CdHg3S6Zn2 (P3m1) / PBEsol / lowest optical phonon at the zone centre (negative if imaginary) 19.64 cm⁻¹ / mean lattice thermal conductivity at 300 K 1.501 W/(m K) / lattice thermal conductivity across the c axis at 300 K 1.787 W/(m K) / mean lattice thermal conductivity at 300 K with a single isotope of each element 1.520 W/(m K)
CdSeTe3Zn3 (Pmm2), on the lattice of MgZn3SeTe3 / PBEsol / lowest optical phonon at the zone centre (negative if imaginary) 42.81 cm⁻¹